DFT results

Within HSE, Sr2MgCl6 (#147) is found to have a calculated band gap of 6.5 eV.